Computed values

## Nb5W3(110) surface [P4/mmm], 6.8 Å thick layer
PBEsol results
specific surface energy: 2.86 J/m²

## CaYTeSe [R3m]
PBEsol results
E_form: -1.72 eV/atom

## Mg4Au3Ga [P4/mmm]
PET-OMat-S (machine-learned potential) results
remark: without LO-TO splitting
highest phonon wavenumber at q = 0 (without LO–TO splitting): 269 cm⁻¹

## Ge8S3Se4Te [Pm], neutral Se vacancy (site 4 of 4), 32-atom cell, from the pure elements
rev-vdW-DF2 results
remark: doubtful: it includes the strain energy of another functional's geometry
defect formation energy: 2.11 eV

## C5Hf2Nb2Ti [R3m], substitutional W on the Ti site (W_Ti), substituted fraction x = 1/4
HSE06 results
N(E) within ~0.4 eV of EF: 0.231 states/eV per atom

## Ge7S3SeTe3 [P1], substitutional Cu on the Ge site (Cu_Ge) (next to 1 S and 2 Se), substituted fraction x = 1/14
LDA results
remark: doubtful: it includes the strain energy of another functional's geometry
ΔE_sub: 0.38 eV

## Ti5Ru3 [P4/mmm], (110) surface, 6.5 Å film
SOGGA results
WF: 4.33 eV

## Ta3NbMn2, (110) film, about 9 Å thick ({110} on the underlying cubic axes)
vdW-DF3-opt1 results
N(E) within ~0.2 eV of EF: 1.079 states/eV per atom

## In3Ir2TiZr2 [Amm2]
r2SCAN results
volume: 19.4 Å3/atom

## AgCa6Ga5(010) surface [Cmmm], 23.0 Å thick layer
LDA results
N(E) within ~0.2 eV of EF: 0.607 states/eV per atom

## In2S3 [Cc]
PBEsol results
median optical excitation energy: 5.243 eV

## MgCu5 [C2/m], (100) surface, 3.9 Å film
WC results
N(E) within ~0.2 eV of EF: 0.329 states/eV per atom